According to LAK on r2SCAN geometries, an In atom (with a share of the trapped electrons; neighbours O at 2.20, 2.25, 2.26 and 2.35 Å; nearest metal Zn at 2.76 Å; 1.75 Å from the defect) at an O vacancy (charge 0; the missing O was bonded to 1 In, 1 Ga and 1 Zn; nearest metals In at 1.8 Å, Zn at 1.9 Å, Ga at 2.3 Å, In at 2.9 Å and In at 3.5 Å) in am-InGaZnO4 (remark: such values missed their lab check, which had only other elements; a learned potential made the glass) has a nuclear quadrupole interaction constant C_Q(¹¹⁵In) of -250 MHz and a quadrupolar asymmetry parameter η_Q of 0.28.